Computed values

compound & symmetry & system & method & remark & theoretical bandgap energy [eV] \\
\hline
elpasolite Cs2NaLaCl6 & Fm-3m & - & PBE0@PBE & doubtful: the result may have an error that comes from the set-up or the analysis & 9.14 \\
Cs3KAg2Sb2 & Pm & - & PBE & - & 1.08 \\
Cd3SSeTe & Imm2 & (001)-plane biaxial strain: -1% & HSE06@PBE & - & 1.12 \\
Pb4S3Se & Cmmm & -3% biaxial strain in the (001) plane & HSE06 & - & 0.48 \\